First-principles data

We ran rev-vdW-DF2 on the elementary step CH2C(O)O* + O* → CHC(O)O* + OH* on Ru(10-15) (remark: this method missed its lab check) and found that its Ea relative to separately adsorbed reactants is 1.52 eV. We ran rev-vdW-DF2 on MoF6(a) + AlH3(a) → MoF5(a) + AlH3F(a) on a Mo(110) surface (remark: this method missed its lab check; an adsorbed state has a lower form, perhaps behind a barrier; only an estimate, as no saddle converged; a reactant or product has no intact minimum; further bonds break past the saddle) and found that its Ea relative to separately adsorbed reactants is 1.44 eV.